compound; case; functional; remark; result
non-crystalline In-Zn oxide of metal composition In:Zn = 1:5; "Zn atom (bonded to 3 O; to 4 O without the defect; 3.56 Å from the defect) at an O vacancy holding one H (charge -1; as H on metal; the missing O was bonded to 4 Zn; nearest metals Zn at 1.8 Å, Zn at 1.9 Å, Zn at 2.1 Å, Zn at 2.7 Å and Zn at 3.1 Å)"; DFT (r2SCAN); "such values missed their lab check; a learned potential made the glass; it may ionize in a larger cell; metals trap two of the electrons, and in HSE06 such forms are almost never as stable as charge +1"; "C_Q(⁶⁷Zn) 43.5 MHz; quadrupolar asymmetry parameter ηQ 0.13"
isolated O adatom on an unsupported 1T-HfS2 monolayer; -; r²SCAN+rVV10; "the same atoms are lower as another defect; one charge is never the lowest in HSE06 (negative U); such values missed their lab check"; "(2+/+) double donor level above the valence band -0.28 eV; (2+/+) double donor level below the conduction band 1.90 eV; CTL (+2/+1) w.r.t. vacuum -6.99 eV"
gaseous Ir(MeCp)(cod); name: (1,5-cyclooctadiene)(methylcyclopentadienyl)iridium; r²SCAN-D4//ωB97X-D3(BJ); not checked against measurements; "IP_vert 6.88 eV; adiabatic ionization potential 6.49 eV"
amorphous InGaZnO4 of low density (5.53 g/cm³); "O atom (bonded to 1 In and 2 Ga; 2.69 Å from the defect) at an O vacancy holding two H (charge 0; as two H on metals; the missing O was bonded to 2 In, 1 Ga and 1 Zn; nearest metals Ga at 1.7 Å, Zn at 2.1 Å, In at 2.5 Å, In at 2.8 Å and Ga at 2.9 Å)"; DFT (r2SCAN); "such values missed their lab check; a learned potential made the glass"; "C_Q (e²qQ/h) of ¹⁷O 6.18 MHz; quadrupolar asymmetry parameter ηQ 0.51"